Crystal, Case, Theory, Remark, Result
"fluorinated α-Al2O3(0001), with 10.2 F per nm²", "ligand transfer F* + Si(CH3)3(NMe2) → NMe2* + SiF(CH3)3, which hands NMe2 to a top Al atom (originally bonded to 2 O and 2 F), 1.37 nm² cell", RPBE//r²SCAN+rVV10, not checked against measurements; the starting site has a lower form, "E_ads before reaction (negative = bound) 0.20 eV; E_rxn, isolated reactants to isolated products -0.13 eV; ΔE_rxn (separated reactants → adsorbed products, before desorption) 1.16 eV; desorption energy of the gaseous reaction product -1.29 eV"
amorphous SiO2 film surface carrying 4.1 fluorine atoms per nm², "etch step (*O)2SiF2 + Cl2(g) → (*O)SiClF2 + *OCl (Cl2 breaking the Si-O back bond), one Si at the site coordinated before the step to F at 1.56 and 1.58 Å and O at 1.60 and 1.61 Å, 1.45 nm² simulation cell", rev-vdW-DF2//r²SCAN+rVV10, "not checked against measurements; one patch of a glass that a learned potential made; one site of one small amorphous model; the surface is metastable, as it has a lower form", "E_ads before reaction (negative = bound) -0.30 eV; E(product) − E(separated reactants) 1.29 eV; best-site reaction energy, ΔEr, with the separated reactants as the zero of energy 1.25 eV"
amorphous Si3N4 surface with 4.3 F/nm² and 4.3 NH/nm², "etch step (*N)SiF3 + CHF3(g) → *N(CHF2) + SiF4(g) (CHF3 breaking the last Si-N back bond; once the site has reacted with 2 HF), Si center with bond distances of 1.57, 1.58 and 1.58 Å to F and 1.67 Å to N before reaction, 1.67 Å bond cleaved, 1.16 nm² simulation cell", rev-vdW-DF2//r²SCAN+rVV10, "not checked against measurements; one patch of a glass that a learned potential made; one site of one small amorphous model; the surface is metastable, as it has a lower form", adsorption energy E_ads before reaction (negative = exothermic) -0.37 eV
"Ge(100)-(2×1), with one OH and one H on each dimer, and every OH on the same side of the row", "reaction O-H* + SiH2Cl2 → O-SiH2Cl* + HCl (first ligand exchange), 1.28 nm² cell", RPBE//r²SCAN+rVV10, not checked against measurements, "E_ads before reaction (negative = bound) 0.39 eV; energy of reaction between isolated reactants and isolated products 0.17 eV; reaction energy ΔE, separated reactants → separated products, at the most favorable site found 0.17 eV; ΔE_rxn from the separated reactants to the adsorbed products, prior to desorption 0.29 eV; energy cost of desorbing the gaseous product from the surface -0.12 eV"